Computed values

| compound | case | functional | remark | net Cu growth per cycle (300 °C) [atoms/nm²] | net Cu growth per cycle (400 °C) [atoms/nm²] |
|---|---|---|---|---|---|
| thermal ALD of Cu on Cu(111) from [Cu(iPr-amd)]2, then chd | doses: 10 Pa for 2 s then 100 Pa for 10 s, with 5 s purges, chd: 1,3-cyclohexadiene, iPr-amd: N,N'-diisopropylacetamidinate | a mean-field microkinetic model on r2SCAN+rVV10//rev-vdW-DF2 (worse than guessing on published processes) | this model missed its lab check; the precursor already loosens a ligand as it lands; the model has no sink for the precursor's carbon, so any that stays limits growth; unlimited, CVD-like growth from an endless supply of gas, with solid C favoured | 110000 | 200000 |